Computed values

formula, symmetry, system, theory, remark, result
amorphous Si4O5N2, -, "reaction Si-O + NH3 → Si-NH2 + H-O of one molecule with one Si-O bond, at one 1.61 Å bond picked as typical, with the attacked Si bonded to 3 O and 1 N, and the leaving O to 2 Si at an angle of 149° to the bond", transition-state theory on r2SCAN+rVV10, not checked against measurements; a learned potential made the glass; no tunnelling or back reaction, "log10 of the pre-exponential factor in s⁻¹ at 25 °C, including the zero-point contribution 14.0; log10 of the rate constant in s⁻¹ from the pre-reaction complex at 400 °C -4.9; reaction rate per bond at 400 °C in equilibrium with a gas reservoir at 1 bar (log10 of the value in s⁻¹) -15.6; log10 of the pre-exponential factor in s⁻¹ at 400 °C, including the zero-point contribution 13.3; log10 of the rate constant in s⁻¹ from the pre-reaction complex at 900 °C 2.7; reaction rate per bond at 900 °C in equilibrium with a gas reservoir at 1 bar (log10 of the value in s⁻¹) -6.7"
InSb, No. 216, "Sc_In at the (111) intrinsic stacking fault, defect charge 0, its bulk site taken as zero", r2SCAN (VASP), not checked against measurements, site energy at 0.5 Å from the fault center toward the cation face (hexagonal stacking) -0.070 eV; relative energy of the site in a hexagonally stacked layer 3.3 Å from the fault centre towards the anion-terminated face -0.050 eV; segregation energy in a cubic-stacked layer 4.3 Å from the fault centre towards the cation face -0.026 eV; relative energy of the site in a cubic-stacked layer 7.1 Å from the fault centre towards the anion-terminated face 0.007 eV